DFT results

Formula	Space group	Case	Theory	Remark	Result
NbCu	P4/nmm	-	r²SCAN+rVV10	-	surface energy weighted by Wulff facet area fractions 2.362 J/m^2; flatness of the Wulff construction 1.01; elongation of the equilibrium morphology 1; Wadell sphericity of the Wulff polyhedron 0.97; formation energy of a 5-nanometer particle 0.438 eV/atom
orthorhombic SrAuIn	Pnma	-	PBEsol	-	surface energy weighted by Wulff facet area fractions 0.725 J/m^2; Wulff area ratio A_{hkl}/A_total for the dominant form 34 %; flatness of the Wulff construction 1.12; elongation of the equilibrium morphology 1.09; Wadell sphericity of the Wulff polyhedron 0.94; formation energy of a 5-nanometer particle -0.523 eV/atom
tetragonal SrNi4As2	P42/mnm	-	r²SCAN+rVV10	-	surface energy weighted by Wulff facet area fractions 1.239 J/m^2; Wulff area ratio A_{hkl}/A_total for the dominant form 56 %; flatness of the Wulff construction 1; elongation of the equilibrium morphology 1.08; Wadell sphericity of the Wulff polyhedron 0.95; formation energy of a 5-nanometer particle -0.312 eV/atom
trigonal YHf2N3	P-3m1	-	PBEsol	-	surface energy weighted by Wulff facet area fractions 1.566 J/m^2; Wulff area ratio A_{hkl}/A_total for the dominant form 98 %; flatness of the Wulff construction 1; elongation of the equilibrium morphology 1; Wadell sphericity of the Wulff polyhedron 0.81; formation energy of a 5-nanometer particle -1.733 eV/atom
tetragonal Ag2MgSiTe4	I-4	-	r²SCAN+rVV10	-	surface energy weighted by Wulff facet area fractions 0.44 J/m^2; flatness of the Wulff construction 1; elongation of the equilibrium morphology 1.13; formation energy of a 5-nanometer particle -0.197 eV/atom
orthorhombic CoO2 (cobalt(IV) oxide)	Pnnm	-	r²SCAN+U	-	surface energy weighted by Wulff facet area fractions 1.41 J/m^2; flatness of the Wulff construction 1.19
orthorhombic Sc5Si6	Cmcm	-	r2SCAN	with most of the surface rearranged	surface energy weighted by Wulff facet area fractions 1.202 J/m^2; Wulff area ratio A_{hkl}/A_total for the dominant form 35 %; flatness of the Wulff construction 1.07; elongation of the equilibrium morphology 1.04; Wadell sphericity of the Wulff polyhedron 0.89; formation energy of a 5-nanometer particle -0.579 eV/atom
stannite Cu2CdSnSe4	I-42m	face: (0 0 1)	r2SCAN	-	surface energy weighted by Wulff facet area fractions 0.39 J/m^2; Wulff area ratio A_{hkl}/A_total for the dominant form 30 %; flatness of the Wulff construction 1.61; elongation of the equilibrium morphology 1; Wadell sphericity of the Wulff polyhedron 0.91; formation energy of a 5-nanometer particle -0.372 eV/atom
trigonal Sc3Os2Tl	P-3m1	-	r2SCAN	with most of the surface rearranged	surface energy weighted by Wulff facet area fractions 1.53 J/m^2; Wulff area ratio A_{hkl}/A_total for the dominant form 31 %; flatness of the Wulff construction 1.034; elongation of the equilibrium morphology 1; Wadell sphericity of the Wulff polyhedron 0.96; formation energy of a 5-nanometer particle -0.146 eV/atom
monoclinic MgZr2N3	C2/m	-	r2SCAN	-	surface energy weighted by Wulff facet area fractions 1.362 J/m^2; flatness of the Wulff construction 1; elongation of the equilibrium morphology 1.02; Wadell sphericity of the Wulff polyhedron 0.81; formation energy of a 5-nanometer particle -1.567 eV/atom
orthorhombic ZrGeTe4	Cmc21	-	r²SCAN+rVV10	-	surface energy weighted by Wulff facet area fractions 0.354 J/m^2
cubic TiW3	Fm-3m	-	r2SCAN	-	surface energy weighted by Wulff facet area fractions 3.176 J/m^2; Wulff area ratio A_{hkl}/A_total for the dominant form 58 %; flatness of the Wulff construction 1; elongation of the equilibrium morphology 1; Wadell sphericity of the Wulff polyhedron 0.96; formation energy of a 5-nanometer particle 0.345 eV/atom
orthorhombic Ba3MgTl	Cmcm	-	r²SCAN+rVV10	-	surface energy weighted by Wulff facet area fractions 0.44 J/m^2; Wulff area ratio A_{hkl}/A_total for the dominant form 37 %; flatness of the Wulff construction 1.58; elongation of the equilibrium morphology 1; Wadell sphericity of the Wulff polyhedron 0.88; formation energy of a 5-nanometer particle -0.096 eV/atom
orthorhombic Sc3MgAl	Cmcm	-	r²SCAN+rVV10	-	surface energy weighted by Wulff facet area fractions 1.445 J/m^2; Wulff area ratio A_{hkl}/A_total for the dominant form 28 %; flatness of the Wulff construction 1.02; elongation of the equilibrium morphology 1.03; formation energy of a 5-nanometer particle 0.022 eV/atom
orthorhombic Zr3PdGa3	Cmcm	-	r2SCAN	-	surface energy weighted by Wulff facet area fractions 1.724 J/m^2; Wulff area ratio A_{hkl}/A_total for the dominant form 18 %; flatness of the Wulff construction 1.01; elongation of the equilibrium morphology 1.06; Wadell sphericity of the Wulff polyhedron 0.96; formation energy of a 5-nanometer particle -0.447 eV/atom
CuVO3	C2/c	-	r²SCAN+U	with most of the surface rearranged	surface energy weighted by Wulff facet area fractions 0.38 J/m^2; Wulff area ratio A_{hkl}/A_total for the dominant form 41 %; flatness of the Wulff construction 1.306; elongation of the equilibrium morphology 1.15; formation energy of a 5-nanometer particle -1.733 eV/atom
tetragonal Ti2Ge	I4/mcm	-	r²SCAN+rVV10	-	surface energy weighted by Wulff facet area fractions 2.228 J/m^2; flatness of the Wulff construction 1.11; elongation of the equilibrium morphology 1; Wadell sphericity of the Wulff polyhedron 0.95; formation energy of a 5-nanometer particle -0.353 eV/atom
cubic Ti3ZnO	Pm-3m	-	r²SCAN+rVV10	-	surface energy weighted by Wulff facet area fractions 1.94 J/m^2; flatness of the Wulff construction 1; elongation of the equilibrium morphology 1; formation energy of a 5-nanometer particle -1.054 eV/atom
cubic Y3InO	Pm-3m	face: (1 0 0)	r2SCAN	-	surface energy weighted by Wulff facet area fractions 1.07 J/m^2; Wulff area ratio A_{hkl}/A_total for the dominant form 37 %; flatness of the Wulff construction 1; elongation of the equilibrium morphology 1; Wadell sphericity of the Wulff polyhedron 0.95; formation energy of a 5-nanometer particle -1.390 eV/atom
orthorhombic Cs2CoO3	Cmcm	-	r²SCAN+U	-	surface energy weighted by Wulff facet area fractions 0.25 J/m^2; Wulff area ratio A_{hkl}/A_total for the dominant form 55 %; flatness of the Wulff construction 2.23; elongation of the equilibrium morphology 1.148; Wadell sphericity of the Wulff polyhedron 0.78; formation energy of a 5-nanometer particle -1.324 eV/atom
orthorhombic ScHf3Si4	Pmm2	-	r2SCAN	-	surface energy weighted by Wulff facet area fractions 1.67 J/m^2; Wulff area ratio A_{hkl}/A_total for the dominant form 59.6 %; flatness of the Wulff construction 1.06; elongation of the equilibrium morphology 1.14; Wadell sphericity of the Wulff polyhedron 0.90; formation energy of a 5-nanometer particle -0.612 eV/atom
tetragonal Zr3Si	P42/n	-	r2SCAN	-	surface energy weighted by Wulff facet area fractions 1.91 J/m^2; Wulff area ratio A_{hkl}/A_total for the dominant form 24 %; flatness of the Wulff construction 1.03; elongation of the equilibrium morphology 1; Wadell sphericity of the Wulff polyhedron 0.97; formation energy of a 5-nanometer particle -0.292 eV/atom
orthorhombic Ta4GaB	Cmcm	-	r2SCAN	-	surface energy weighted by Wulff facet area fractions 2.40 J/m^2; Wulff area ratio A_{hkl}/A_total for the dominant form 33 %; flatness of the Wulff construction 1.159; elongation of the equilibrium morphology 1.08; Wadell sphericity of the Wulff polyhedron 0.93; formation energy of a 5-nanometer particle -0.047 eV/atom
tetragonal Cd4ZnTe5	I-4	-	r²SCAN+rVV10	-	surface energy weighted by Wulff facet area fractions 0.38 J/m^2; Wulff area ratio A_{hkl}/A_total for the dominant form 67 %; flatness of the Wulff construction 1; elongation of the equilibrium morphology 1; Wadell sphericity of the Wulff polyhedron 0.905; formation energy of a 5-nanometer particle -0.412 eV/atom
hexagonal Pt3Sn2	P63/mmc	-	r2SCAN	-	surface energy weighted by Wulff facet area fractions 0.853 J/m^2; Wulff area ratio A_{hkl}/A_total for the dominant form 39 %; flatness of the Wulff construction 1.3; elongation of the equilibrium morphology 1; Wadell sphericity of the Wulff polyhedron 0.93; formation energy of a 5-nanometer particle -0.276 eV/atom
Ti5Al2Sn	I4/mmm	-	PBEsol	-	surface energy weighted by Wulff facet area fractions 1.84 J/m^2; flatness of the Wulff construction 1; elongation of the equilibrium morphology 1.02; Wadell sphericity of the Wulff polyhedron 0.93; formation energy of a 5-nanometer particle -0.122 eV/atom
Tl2MnGeTe4	I-42m	-	r2SCAN	-	surface energy weighted by Wulff facet area fractions 0.20 J/m^2; Wulff area ratio A_{hkl}/A_total for the dominant form 55 %; flatness of the Wulff construction 1; elongation of the equilibrium morphology 2.51; formation energy of a 5-nanometer particle -0.295 eV/atom
trigonal ZrCu6Si2	P-3m1	-	r2SCAN	-	surface energy weighted by Wulff facet area fractions 1.655 J/m^2; Wulff area ratio A_{hkl}/A_total for the dominant form 43 %; flatness of the Wulff construction 1.1; elongation of the equilibrium morphology 1; Wadell sphericity of the Wulff polyhedron 0.95; formation energy of a 5-nanometer particle -0.091 eV/atom
Lu2ZrO5	P-1	face: (-1 2 1)	r2SCAN	-	surface energy weighted by Wulff facet area fractions 1.142 J/m^2; Wulff area ratio A_{hkl}/A_total for the dominant form 30 %; flatness of the Wulff construction 1.13; elongation of the equilibrium morphology 1.12; Wadell sphericity of the Wulff polyhedron 0.86; formation energy of a 5-nanometer particle -3.687 eV/atom
rhombohedral Sc5N4	R-3m	-	PBEsol	-	surface energy weighted by Wulff facet area fractions 1.38 J/m^2; flatness of the Wulff construction 1.086; elongation of the equilibrium morphology 1; formation energy of a 5-nanometer particle -1.712 eV/atom
orthorhombic Ca5Al2Bi6	Pbam	face: (0 1 0)	r²SCAN+rVV10	-	surface energy weighted by Wulff facet area fractions 0.63 J/m^2; Wulff area ratio A_{hkl}/A_total for the dominant form 36 %; flatness of the Wulff construction 1.336; elongation of the equilibrium morphology 1.13; Wadell sphericity of the Wulff polyhedron 0.92; formation energy of a 5-nanometer particle -0.602 eV/atom
tetragonal Lu4SiS3	I4/mmm	face: (0 0 1)	PBEsol	-	surface energy weighted by Wulff facet area fractions 0.81 J/m^2; flatness of the Wulff construction 1; elongation of the equilibrium morphology 1.06; Wadell sphericity of the Wulff polyhedron 0.81; formation energy of a 5-nanometer particle -1.575 eV/atom; area fraction of {001} facets in the Wulff shape 32 %